Relaxed structures from a DFT study of Ga on Zn's site in Zn4SeS3 (P-43m)

They can include metastable forms and reference structures, such as a clean host or a free molecule. Learned potentials proposed many of the starting structures, and made any amorphous part.

A periodic cell (GaS18Se6Zn23, net moment 1 μB), relaxed in DD-RSH-CAM:
48
Lattice="-5.4591 -5.4591 5.4591 -5.4591 5.4591 5.4591 -5.4591 0 -10.9182" pbc="T T T"
Zn -6.82 -1.366 -9.52
Zn -6.903 1.375 -6.842
S -8.15 -2.661 -5.607
Se -5.453 -0.008 -5.468
S -8.206 2.715 -5.452
Se -10.801 -5.342 -5.348
Zn -6.87 -1.41 -4.077
Zn -9.523 1.378 -4.066
Ga -9.335 -3.887 -3.884
S -10.905 2.719 -2.751
S -11.06 -2.67 -2.697
S -5.473 -2.737 -2.734
S -8.198 -0.017 -2.739
S -2.693 -0.011 -2.704
S -5.427 2.676 -2.731
Zn -6.877 -4.083 -1.42
Zn -14.97 -1.366 -1.364
Zn -9.541 -1.411 -1.415
Zn -4.069 -1.398 -1.404
Zn -12.299 1.379 -1.45
Zn -6.866 1.383 -1.406
Zn -9.526 3.981 -1.353
S -8.204 -2.746 -0.023
Se -10.93 -0.005 -0.003
Se -5.46 0.001 0.005
S -8.175 2.686 0.04
Zn -9.485 -4.096 1.398
Zn -12.273 -1.476 1.384
Zn -6.889 -1.396 1.374
Zn -9.531 1.377 1.42
Zn -4.076 1.431 1.392
Zn -6.844 4.058 1.398
S -5.492 -2.727 2.7
S -8.187 -0.003 2.74
S -2.738 0.02 2.687
S -13.593 -0.166 2.783
S -5.449 2.758 2.759
Zn -9.536 -1.4 4.045
Zn -4.094 -1.367 3.979
Zn -6.825 -4.062 4.089
Zn -6.855 1.405 4.062
S -8.207 -2.731 5.433
Se -5.467 -0.013 5.448
Se -10.912 0.007 5.455
S -8.163 2.765 5.455
Zn -6.933 -1.366 6.827
Zn -9.524 1.436 6.837
S -8.229 0.024 8.176

A periodic cell (GaS18Se6Zn23, charge -2, net moment 1 μB), relaxed in DD-RSH-CAM with forces of up to 0.10 eV/Å left:
48
Lattice="-5.4591 -5.4591 5.4591 -5.4591 5.4591 5.4591 -5.4591 0 -10.9182" pbc="T T T"
Zn -6.838 1.333 -6.819
Zn -9.563 4.11 -6.796
S -8.106 -2.555 -5.771
Se -10.905 -0.01 -5.468
S -8.202 2.695 -5.488
Se -10.766 -5.324 -5.332
Se -5.531 -0.091 -5.35
Zn -4.032 1.307 -4.069
Zn -9.5 1.41 -4.059
Zn -12.207 4.12 -4.088
Zn -7.024 -1.629 -3.872
Ga -9.044 -3.687 -3.705
S -8.218 0.045 -2.678
S -2.628 0.014 -2.715
S -10.922 2.684 -2.743
S -5.38 2.661 -2.727
S -11.077 -2.614 -2.62
Zn -7.238 -3.708 -1.848
Zn -12.345 1.357 -1.468
Zn -6.846 1.429 -1.401
Zn -9.578 -1.355 -1.348
Zn -3.924 -1.357 -1.35
Zn -9.593 3.918 -1.255
Se -5.439 -0.004 0
S -8.252 -2.702 0.051
Se -10.988 0.041 0.079
S -8.146 2.649 0.1
Zn -6.78 4.113 1.338
Zn -12.31 -1.524 1.421
Zn -6.865 -1.413 1.384
Zn -4.052 1.454 1.365
Zn -9.48 1.347 1.474
S -2.702 0.062 2.639
S -5.465 -2.732 2.685
S -5.44 2.757 2.728
S -8.141 -0.035 2.778
S -10.715 2.774 2.786
S -13.549 -0.399 2.948
Zn -4.087 -1.314 3.905
Zn -6.758 -4.085 4.118
Zn -9.587 -1.349 4.093
Zn -6.837 1.425 4.065
Se -11.025 0.129 5.329
S -8.191 -2.708 5.409
S -8.12 2.735 5.513
Zn -6.911 -1.385 6.842
Zn -9.571 1.368 6.781
S -8.258 -0.004 8.15
